We ran r2SCAN+rVV10 on the (100) surface of Ba2CrO3F (space group P4/nmm) (9.8 Å film) and found that its maximum site-projected spin moment is 2.456 Bohr magnetons.